Al3TiHf4 (space group Fmmm, orthorhombic) by SevenNet-l3i5 (machine-learned potential) → E_form -0.32 eV/atom